Computed values

Within LAK, tetragonal MoMnB2 (space group I4_1md) is found to have a density of states within about 0.2 eV of the Fermi level of 0.323 states/eV per atom, a spin polarisation near the Fermi level of 9.01 % and a largest spin moment on one atom of 2.955 μB.
hexagonal Ta3Ir3Ge2Si (space group P-6) was studied in MACE-MPA-0 (machine-learned potential), where its formation energy equals -0.48 eV/atom.